Computed values

Formula	Space group	Case	Theory	Remark	Result
indium gallium oxide (amorphous, 1 In per 1 Ga)	-	O atom (bonded to 3 In and 1 Ga at 1.88 to 2.47 Å), defect-free, quenched sample 3	DFT (r2SCAN)	such values missed their lab check; a learned potential made the glass	¹⁷O NMR quadrupolar coupling parameter C_Q 3.94 MHz; quadrupolar asymmetry 0.16
cubic Cu	Fm-3m, No. 225	substitutional In-Pt pair (both on Cu sites), 108-site supercell	RPBE on rescaled r2SCAN geometries	the same calculation in r2SCAN missed its lab check on indium's pairs in Cu and Ag	E_b of the most stable configuration found (E_b > 0 for attraction) 0.057 eV
am-InGaZnO4	-	O atom (bonded to 2 In and 1 Zn; 3.03 Å from the defect) at interstitial H (charge -1; as H on metal; nearest metals Zn at 1.7 Å, Zn at 1.7 Å, In at 2.6 Å, Ga at 3.3 Å and Zn at 3.3 Å)	HSE06 on r2SCAN geometries	such values missed their lab check; a learned potential made the glass; usually not the lowest form at this charge	¹⁷O NMR quadrupolar coupling parameter C_Q 5.57 MHz
AlN	-	N_{Al}, net spin 1 μB at charge +1 and 0 μB at charge 0	HISS	such barriers missed their lab check, and real ones can be far lower	non-radiative hole-capture barrier by Marcus theory, starting from charge state 0 0.34 eV
amorphous HfO2 with 6.7 F/nm²	-	reaction Hf(NMe2)2* + F* + HNMe2(g) → Hf(NMe2)3* + HF(g) at a top Hf atom (originally bonded to 5 F and 1 O), 1.19 nm² cell	HSE06-D3(BJ)//r2SCAN+rVV10	not checked against measurements; one patch of a glass that a learned potential made; the surface is metastable, as it has a lower form	energy of reaction for ligand uptake 1.26 eV
gaseous CHClBr2⁻	-	doublet, in loosely held pieces, anion of: dibromochloromethane	ωB97X-D3(BJ)	-	ZPE 0.427 eV; lowest harmonic vibrational frequency 31 1/cm; maximum harmonic vibrational wavenumber 3002 1/cm
the sublimation Ga2(dmae)2Cl4(s) → Ga2(dmae)2Cl4(g)	-	molecular crystal, space group P21/c, 2 formula units per primitive cell	rev-vdW-DF2	this method missed its lab check on differences between like compounds	zero-point energy change on sublimation -2.4 kJ mol⁻¹
SiO2 (amorphous, OH coverage 4.1 nm⁻²)	-	reaction O-H* + SiH2I2 → O-SiHI2* + H2 (first ligand exchange), 1.45 nm² cell	r2SCAN+rVV10	one patch of a glass that a learned potential made; charges from the smooth valence density	Bader charge on the reacting Si atom in the transition state 2.51 e
bare Mo(110) versus amorphous Si3N4 with 4.3 NH2 and 4.3 NH per nm²	-	initial uptake of Mo(CO)6 after the inhibitor butyl(dimethylamino)dimethylsilane (100 Pa; a layer with a one-molecule gap in each cell wherever it stays), precursor at 10 Pa	transition-state theory on optB88-vdW//r2SCAN+rVV10 (no better than guessing on published processes)	r2SCAN+rVV10 missed its lab check on sticking probabilities; first steps on ideal surfaces, not a film's selectivity; one patch of a glass that a learned potential made; the slab has a lower form; this approach missed its lab check on selectivity; uptake on Mo(110) may be too high	log10 of the uptake selectivity for Mo(110) over Si3N4 (ratio of rates) at 150 °C 10.4; log10 of the uptake selectivity for Mo(110) over Si3N4 (ratio of rates) at 250 °C 9.2; log10 of the uptake selectivity for Mo(110) over Si3N4 (ratio of rates) at 350 °C 8.4
slab model of the tetragonal Hf0.5Zr0.5O2 (112) surface (P42/nmc, free-standing, 8 cation layers)	-	indexed on a 3.6 × 3.6 × 5.2 Å cell, Hf and Zr in alternate planes, with 2 × (O replaced by 2 F) on each face per 37 Å² cell	r2SCAN+rVV10	not checked against measurements; the k-mesh can miss a band edge	bulk-referenced electron affinity (average of the two surfaces) 4.66 eV
gaseous ZnEt2(OMe2)	-	name: (dimethyl ether)diethylzinc	ωB97M-V without VV10//ωB97X-D3(BJ)	-	net dipole moment 2.93 D
Si(100)-(2×1):Cl with Cl–Si–Si–Cl dimers	-	C atom (bonded to 2 H, N and C) of intact adsorbed BuNH2, coverage 0.85 per nm²	r2SCAN ΔSCF on r2SCAN+rVV10 geometries	-	C 1s binding energy (referenced to the vacuum level of the adsorbate-free surface, calibrated to one measured line) 291.61 eV